Computed values

| formula | space group | case | theory | remark | result |
|---|---|---|---|---|---|
| tetragonal MoCrAl | I4mm, #107 | Si replacing Al, 20% Si | rev-vdW-DF2 | - | average DOS within approximately ±0.4 eV of the Fermi level 0.749 states/eV per atom |
| cubic CoCuRh4O8 | F-43m, #216 | - | r2SCAN+rVV10 | doubtful | average DOS within approximately ±0.4 eV of the Fermi level 0.358 states/eV per atom; DOS spin polarization near EF -47.72 % |
| trigonal AgCuAl3 | P3m1, #156 | - | r²SCAN | - | average DOS within approximately ±0.4 eV of the Fermi level 0.259 states/eV per atom |
| monoclinic TaNb5As3P3 | Cm, #8 | Si replacing As (next to 4 Nb and 2 Ta), 16.7% Si | rev-vdW-DF2 | - | average DOS within approximately ±0.4 eV of the Fermi level 0.312 states/eV per atom |
| TiZrCN | P4/mmm | - | DFT-LDA | - | average DOS within approximately ±0.4 eV of the Fermi level 0.331 states/eV per atom |
| tetragonal WSi2 | I4/mmm | under -0.5% of biaxial strain in the (001) plane | GGA-PBEsol | - | average DOS within approximately ±0.4 eV of the Fermi level 0.130 states/eV per atom |
| tetragonal Ba5Ge3 | P4/ncc, #130 | - | GGA-PBE | doubtful: the average over energy may be far from the value at the Fermi level itself, and can even change the other way | average DOS within approximately ±0.4 eV of the Fermi level 0.613 states/eV per atom |
| orthorhombic TaNb2Al9 | Immm, #71 | neutral Al monovacancy (site 4 of 4), 36-atom cell | vdW-DF-cx | - | average DOS within approximately ±0.4 eV of the Fermi level 0.317 states/eV per atom |
| β1-Cu3Al | - | - | r²SCAN | doubtful: the k-mesh, or the interpolation on it, may be too coarse | average DOS within approximately ±0.4 eV of the Fermi level 0.263 states/eV per atom |
| rhombohedral Hf3ZrMo2N6 | R3, #146 | Pb replacing Zr, 1 in 4 | DFT-LDA | - | average DOS within approximately ±0.4 eV of the Fermi level 0.400 states/eV per atom |
| cubic ordered Sn0.875Si0.125 | P-43m, #215 | C replacing Si, 1 in 4 | PBEsol+D3(BJ) | - | average DOS within approximately ±0.4 eV of the Fermi level 0.133 states/eV per atom |
| hexagonal TaWSe4 | P-6m2, #187 | In replacing W, 1 in 4 | DFT-LDA | - | average DOS within approximately ±0.4 eV of the Fermi level 0.629 states/eV per atom |
| hexagonal Co2Al5 | P63/mmc, #194 | - | rev-vdW-DF2 | - | average DOS within approximately ±0.4 eV of the Fermi level 0.275 states/eV per atom |
| trigonal SnGeSi | P3m1, #156 | neutral Sn antisite on the Si site (next to 4 Sn), 24-atom cell | DFT-LDA | - | average DOS within approximately ±0.4 eV of the Fermi level 0.062 states/eV per atom |
| hexagonal Sr3CrN3 | P63/m, #176 | - | GGA-PBEsol | - | average DOS within approximately ±0.4 eV of the Fermi level 0.294 states/eV per atom |
| Fe2Co3Cu3 | P4mm | neutral Fe-on-Cu antisite (next to 2 Co, 6 Cu and 4 Fe), 32-atom cell | GGA-PBEsol | - | average DOS within approximately ±0.4 eV of the Fermi level 0.871 states/eV per atom; DOS spin polarization near EF -44.65 %; net μ_spin per cell 41.22 Bohr magnetons; maximum local spin moment 2.620 Bohr magnetons |
| rock-salt scandium arsenide | - | - | DFT-LDA | - | average DOS within approximately ±0.4 eV of the Fermi level 0.148 states/eV per atom |
| trigonal AgSbI4 | P3m1, #156 | As replacing Sb, 1 in 4 | PBEsol+D3(BJ) | doubtful: the average over energy may be far from the value at the Fermi level itself, and can even change the other way | average DOS within approximately ±0.4 eV of the Fermi level 0.467 states/eV per atom |
| FeSi-type PtAl | - | neutral Al antisite on the Pt site, 32-atom cell | optB88-vdW | - | average DOS within approximately ±0.4 eV of the Fermi level 0.173 states/eV per atom |
| hexagonal dihafnium sulfide | P63/mmc, #194 | neutral interstitial N atom, 24-atom cell | GGA-PBE | - | average DOS within approximately ±0.4 eV of the Fermi level 0.391 states/eV per atom |
| MgYAg | P31m | Sr substituting for Y, 1 in 9 | r²SCAN | - | average DOS within approximately ±0.4 eV of the Fermi level 0.782 states/eV per atom |
| tetragonal AgCuIn4 | I422, #97 | - | DFT-LDA | doubtful | average DOS within approximately ±0.4 eV of the Fermi level 0.367 states/eV per atom |
| rhombohedral ordered Sn0.1Si0.4Ge0.5 | R3m, #160 | - | r²SCAN | - | average DOS within approximately ±0.4 eV of the Fermi level 0.051 states/eV per atom |
| Ga | Cmce | under +2.4% of biaxial strain in the (100) plane | optB86b-vdW | - | average DOS within approximately ±0.4 eV of the Fermi level 0.268 states/eV per atom |